First-principles data

formula  symmetry  method  remark  calculated band gap [eV]  measured
N4Sr3W  Pmn21  an optimally tuned hybrid with spin-orbit coupling  -  3.43  -
Cu4P3Sr  P4/mmm  r2SCAN+rVV10  -  0.00  -
CdMgTe4Zn2  I-4  HSE  -  2.23  -
tetragonal CaO3Ti  -  HSE  -  3.84  CaO3Ti (Pnma): band gap 3.4 eV (n-type)
Cu2MnGeTe4  I-42m  r²SCAN  -  0.28  -
InSiS3  P-31m  HSE  -  2.01  -
Co3La2O9Sr  P-1  r²SCAN  -  0.27  -
DySbTe3  R3m  an optimally tuned hybrid  4f levels left out  0.76  -
Mg3WN4  Pmn21  HSE  -  4.85  -
CaO8V3  C2/m  HSE  -  2.42  -
thorium brannerite (O6ThTi2)  -  HSE  -  4.72  -
Ga2SeS5  P1  G0W0 with spin-orbit coupling  -  2.23  -
Cs2GaLi3O4  Ibam  HSE  -  5.51  -
HgLi2SnTe4  I-42m  HSE  -  1.27  -
BeMg4S16Zn11  I-42m  evGW0  -  4.41  -
Ba3MgO9Ta2  P-3m1  HSE  -  4.88  -
InNY2  Cmcm  HSE  -  0.00  -
Cs2Mg2Te3  C2/m  HSE  -  2.53  -
ordered HgTe0.5S0.5  Pna21  HSE  -  0.21  -
SeTe2  P63mc  HSE  -  0.59  -
Bi8Ge7MoTe20  Cm  HSE  -  0.00  -
Ni7PdSi8  P-1  GGA-PBEsol  -  0.00  -
AgGeNaO3  P212121  HSE  -  2.84  -
Br3InMg  Pnma  HSE06+D3  -  2.34  -